Computed values

amorphous SiO2 with a surface OH density of 4.1 nm⁻², band of the O-H stretch of hydrogen-bonded OH bonded to Si (the lower in wavenumber of 2 such; one mode per cell) at the reacting site before the step O-H* + SiMe3(OMe) → O-SiMe2(OMe)* + CH4, A_cell = 1.5 nm² by DFT (PBEsol) (remark: not checked against measurements; one small patch, and a learned potential made the glass; rough, from few k-points) -> IR band intensity per simulation cell (sum over both field directions parallel to the surface) 2600 km/mol